DFT results

Calculations on Y₂O₂Se (space group I4/mmm) with r2SCAN yield a bulk modulus B of 91 GPa.
With r2SCAN, we obtain for NaCl-type TlBr a bulk modulus B of 19 GPa. In experiments on TlBr (Pm-3m), the bulk modulus is 22.4 GPa.